[HSE06] Ca6SnO8 (Fm-3m, cubic): total magnetic moment per atom = 0.0 μ_B/atom